formula & space group & method & formation energy [eV/atom] \\
\hline
NbMo3 & #166 & DFT-PBEsol & -0.1 \\
Ag2GaAlO4 & #164 & MACE-MPA-0 (machine-learned potential) & -1.7 \\